Calculated properties

Compound	Symmetry	Case	Functional	Remark	Electron effective mass [m0]
BeMnTe₂	I4̄2d, #122	-	HSE06	-	0.75
SrMg2Sb2O8	R-3	-	HSE06	-	0.39
Li2GeF6	P321	-	HSE06	-	0.78
C₇H₅NS₅	P1̄, #2	-	HSE06+D3(BJ)	doubtful: the cells may differ in a second way, such as a distortion that only some of them made, so their differences needn't come from the stated change	1.51
BiSbSe₃	Cm, #8	-	r2SCAN	doubtful	0.16
C₈H₂₀AuF₆N₄P	C2/m, #12	at 1 gigapascals	r2SCAN+D3(BJ)	doubtful	1.76
tetragonal perovskite SrSnO₃	-	-2.4% strain applied along the [110] axis	r2SCAN	-	0.31
Mg8SeTe7	Fmm2	+1.5% biaxial strain in the (100) plane, other dimensions held	PBEsol	-	0.17
Sc₃Ga₂Al₃P₈	Cmm2, #35	(001)-plane biaxial strain: +1.6%, cell clamped out of plane	PBEsol	-	0.33
C₆H₆Se₆	P2₁/c, #14	-	r2SCAN+D3(BJ)	doubtful	1.96
C₈H₈Br₄	P2₁/c, #14	(001) plane strained biaxially by +2.25%	HSE06+D3	-	2.44
RbF₅	I4₁/amd, #141	using the KF₅ cell parameters	r2SCAN+D3(BJ)	-	0.43
C₂As₂F₁₂N₂Te₄	P2₁/c, #14	at 2 gigapascals	r2SCAN+D4	-	1.56
MgGa₂SnN₄	Pmm2, #25	-	r2SCAN	-	0.15
Zn3Hg5S8	Pm	on the lattice of Zn3Cd5S8	r2SCAN	-	0.09
Pb₂OF₂	P4₂/nmc, #137	-	LDA	-	0.51
C₆H₃Cl₃	C2/c, #15	at 4 gigapascals	rVV10	-	2.10
C2H4N2O2	P21/c	at 6 GPa	r2SCAN+D3(BJ)	-	1.01
SrWO₄	P2/c, #13	+3% strain applied along the [001] axis	mBEEF	doubtful	3.16
NaLiMgZrSe₄	P2/m, #10	-	PBEsol	-	0.38
Na₂TlNbO₄	I4̄2m, #121	(110) plane strained biaxially by -1%	mTASK	-	0.77
ZrGe₄SiN₈	I4̄, #82	-	r2SCAN	-	0.28
HgMg₄Se₂Te₃	R3m, #160	ε = +1.6% along [112̄0], all other strain components zero	r2SCAN	-	0.15
Ga₇AlTe₂Se₆	P3m1, #156	-2% strain applied along the [11̄00] axis	AK13	-	0.59
3R-CuGaO₂	-	[11̄00], [0001] shear strain component = +3.38%	PBEsol	-	0.47
LiAg₂TaSe₄	I4̄, #82	-1.5% strain applied along the [100] axis	r2SCAN	doubtful	0.78
Na2ZnSnSe4	I-42m	at 1 GPa	PBEsol	doubtful: two programs disagree under PBEsol	0.39
LiBaTeF	P4/nmm, #129	-	PBEsol	-	0.48
Hf2TiSiO8	P2/m	at 6 GPa	rev-vdW-DF2	doubtful	1.32
Be₈CoIrAl₂	P4̄m2, #115	-1% strain applied along the [100] axis	PBEsol	doubtful	0.39
Mg₂Ta₂O₇	C2/m, #12	-	PBEsol	-	1.72
InB₃N₄	Cm, #8	-	SOGGA	-	0.34